[LAK with a full core hole on r2SCAN geometries] amorphous indium zinc oxide with an atomic In:Zn ratio of 1:2, O atom (neighbours Zn at 1.88 Å (which has 3 O), Zn at 1.99 Å (4 O), Zn at 2.14 Å (4 O), In at 2.20 Å (6 O); 3.05 Å from the defect) at an O vacancy (charge +2; the missing O was bonded to 4 Zn; nearest metals Zn at 2.0 Å, Zn at 2.1 Å, Zn at 2.3 Å, Zn at 2.5 Å and Zn at 3.5 Å) (remark: such values missed their lab check; a learned potential made the glass; includes a lasting rearrangement of the glass): O K-edge absorption onset shift relative to the same atom without the defect = -0.58 eV, shift in the center of gravity of the O K-edge absorption relative to the same atom without the defect = 0.02 eV
[LAK with a full core hole on r2SCAN geometries] amorphous mixed oxide of indium, gallium and zinc in the atomic proportions 2:3:1, O atom (neighbours Ga at 1.85 Å (which has 4 O), In at 2.09 Å (5 O), In at 2.14 Å (4 O); 2.57 Å from the defect) at an O vacancy (charge +2; the missing O was bonded to 3 In; nearest metals In at 2.2 Å, In at 2.4 Å, In at 2.7 Å, Ga at 2.8 Å and Zn at 3.3 Å) (remark: such values missed their lab check; a learned potential made the glass): O K-edge absorption onset shift relative to the same atom without the defect = -0.11 eV, shift in the center of gravity of the O K-edge absorption relative to the same atom without the defect = -0.28 eV